According to r²SCAN, BaSrBiMgO6 (F-43m) has a site-projected magnetic moment of O of 0.17 μB.

According to r²SCAN, TaV5Cr6 (Cmmm, #65) has a site-projected magnetic moment of Ta of -0.18 μB.

At the r²SCAN level, Rh5PdPt6 (Immm, #71) shows a site-projected magnetic moment of Pd of 0.26 μB.

According to r²SCAN, LaY2Cu (P4mm, #99) has a site-projected magnetic moment of La of 0.08 μB.

According to r²SCAN, Ta2CoAs (P2_1/m, #11) has a site-projected magnetic moment of Co of 0.66 μB.

At the r²SCAN level, Sr5Au2Zn (I4/mcm, #140) shows a site-projected magnetic moment of Zn of 0.21 μB.

At the r2SCAN+rVV10 level, EuOBr (P4/nmm, #129) shows a site-projected magnetic moment of Eu of 5.99 μB, a site-projected magnetic moment of O of -0.16 μB and a site-projected magnetic moment of Br of -0.03 μB.

At the r²SCAN level, Fe3Al (P4/mmm, #123) shows a site-projected magnetic moment of Al of -0.13 μB.

At the r2SCAN+U level, TlNiF6 (P-1) shows a site-projected magnetic moment of Ni of 0.94 μB.

At the r²SCAN level, SrPa2F11 (Ibam, #72) shows a site-projected magnetic moment of Pa of 0.40 μB.

According to r²SCAN, Cs2CuU3O12 (R-3m, #166) has a site-projected magnetic moment of Cu of 0.86 μB and a site-projected magnetic moment of U of 0.03 μB.

At the r²SCAN level, BaCa2LaCo (P4/mmm, #123) shows a site-projected magnetic moment of Ba of 0.10 μB.

According to r²SCAN, Co2NiGa2 (Cmcm) has a site-projected magnetic moment of Ni of 0.19 μB.

According to r²SCAN, Li3InU3Se8 (R-3m, #166) has a site-projected magnetic moment of U of 2.43 μB.

According to r²SCAN, Li2Ce2As2O (I4/mmm, #139) has a site-projected magnetic moment of Ce of 0.87 μB and a site-projected magnetic moment of As of -0.03 μB.

At the r²SCAN level, Fe3CoPt4 (Pmma, #51) shows a site-projected magnetic moment of Co of 2.12 μB.